1. BF₃ on the α-cristobalite SiO₂(101) facet with 4.9 Si–CH₃ moieties per nm², molecularly adsorbed at 0.61 per nm²: HSE06-D3//r²SCAN+rVV10 (remark: not checked against measurements) adsorption energy (negative if bound) -0.16 eV
2. atomic Br adsorbed on hydroxylated α-Al2O3(0001), with 15.3 bridging OH per nm², coverage 0.73 per nm²: rev-vdW-DF2//r²SCAN+rVV10 (remark: not checked against measurements) adsorption energy (negative if bound) -1.02 eV, adsorption energy (against half a free Br2 molecule) 0.22 eV